BaB2PbO6 (R-3) by MACE-MPA-0 (machine-learned potential) (remark: without LO-TO splitting) → highest Γ-point phonon frequency 1119 cm-1
AuPtScMg (F-43m), in the MgScPtCu lattice by hybrid DFT (HSE06) (remark: without LO-TO splitting) → highest Γ-point phonon frequency 296 cm-1
RhNiAl2 (Fm-3m) by DFT (PBEsol) (remark: without LO-TO splitting) → highest Γ-point phonon frequency 335 cm-1
HSF (P212121) by HSE06+D3 (remark: without LO-TO splitting) → highest Γ-point phonon frequency 2718 cm-1
PtMoHf2 (P4/mmm) by DFT (PBEsol) (remark: without LO-TO splitting) → highest Γ-point phonon frequency 198 cm-1
B2NP (Pmn21), external pressure of 6 GPa by DFT (PBEsol) (remark: without LO-TO splitting) → highest Γ-point phonon frequency 1023 cm-1
GaHg2AgSe4 (I-42m) by DFT (PBEsol) (remark: without LO-TO splitting) → highest Γ-point phonon frequency 229 cm-1
Zn3CdSe4 (P-4m2), (110)-plane biaxial strain: +0.75% by Stillinger-Weber (force field) (remark: without LO-TO splitting) → highest Γ-point phonon frequency 326 cm-1
GaBP2 (P-4m2) by PET-OMat-S (machine-learned potential) (remark: without LO-TO splitting) → highest Γ-point phonon frequency 661 cm-1
AlNi2Y2 (Immm) by SevenNet-l3i5 (machine-learned potential) (remark: without LO-TO splitting) → highest Γ-point phonon frequency 271 cm-1